compound	space group	functional	result
NiIr2F8	C2/m	r²SCAN+U	effective hole mass along the crystallographic c axis 1.3 m_e; mh* along b 22 m_e
Sc2InAl	P4/mmm	r²SCAN	perceptual lightness L* 75; redness (a*) 1; CIELAB b* -1; chroma (C*ab) 2
Zr5Zn4Ga	P4/mmm	r²SCAN	perceptual lightness L* 80; redness (a*) -2; CIELAB b* 2; chroma (C*ab) 3
MnScInS3	Cmcm	r²SCAN	maximum sphere-projected spin moment 3.96 μB
Sr6P3N	R-3	r²SCAN+rVV10	electron effective mass m* 0.28 m_e
YPtAu2	I4/mmm	r²SCAN	number of electrons in occupied 4d states per Y atom 2.2; normalized first moment of the occupied Y 4d projected density of states about EF -3.59 eV; number of electrons in occupied 5d states per Pt atom 9.1; normalized first moment of the occupied Pt 5d projected density of states about EF -3.14 eV; number of electrons in occupied 5d states per Au atom 9.6; normalized first moment of the occupied Au 5d projected density of states about EF -4.88 eV
Ca5MnCl12	C2/m	r²SCAN+U+rVV10 shifted to the HSE06 gap	E_onset (direct absorption, α = 1/μm) 6.60 eV; computed absorption threshold measured from the band-gap energy 0.87 eV; E_onset (direct absorption, α = 10/μm) 7.02 eV; absorption coefficient at 589 nm from direct transitions 0.00 per μm; ideal solar conversion efficiency of a 0.5 micron thick PV cell without phonon-assisted absorption 0.0 %
Li4PuO5	I4/m	r²SCAN	effective mass of conduction electrons within the a–b plane 14 m_e; electron effective mass along [001] 4.0 m_e